[HSE06] Co2AgCu2Al5 in Cm, (010) surface, 8.0 Å film: work function φ = 4.59 eV
[rev-vdW-DF2] Ba2CaSeO6 in Fm-3m: computed largest spacing between adjacent energy levels near the Fermi level = 2.446 eV, computed energy gap between occupied and unoccupied states = 2.446 eV
[AM05] Ir3Pt in P4/mmm, neutral iridium vacancy (next to 12 Ir), calculated in a cell of 48 atoms: average DOS within approximately ±0.4 eV of the Fermi level = 1.112 states/eV per atom
[r2SCAN] Ti2Ru6C in Fm-3m: cell volume per atom = 13.3 A^3/atom
[PBEsol] BaMgIn3 in I-4m2: average DOS within approximately ±0.2 eV of the Fermi level = 0.322 states/eV per atom
[HSE06] TiNb2Pt in P42/mmc, iron replacing platinum, 1 in every 8 substituted: average DOS within approximately ±0.4 eV of the Fermi level = 0.487 states/eV per atom
[HSE06] ordered Ba0.75Sr0.25O2 in Immm: average distance between Sr and its 10 nearest neighbours = 2.684 Å
[PBEsol] PdCuIn4 in P4/mmm: cell volume per atom = 20.9 A^3/atom
[PBEsol] Sr2CaPbSe4 in P2/m: cell volume per atom = 28.5 A^3/atom
[r2SCAN] CdSbO2Cl in P21/m: cell volume per atom = 18.2 A^3/atom
[PBEsol] SrEuAg2Cu2Ge4 in C222: average DOS within approximately ±0.4 eV of the Fermi level = 0.898 states/eV per atom, spin polarisation in the vicinity of the Fermi level = 65.03 %, Hill shear modulus = 41.70 GPa, Young's modulus E in the Hill approximation = 107.0 GPa, ω_max(Γ) of the simulation cell = 243.8 cm^-1, maximum site-projected spin moment = 6.721 μ_B
[PBEsol] NaLiTe in P4/nmm, (100) slab, 9.0 Å thick layer: E_surf = 0.42 J m⁻²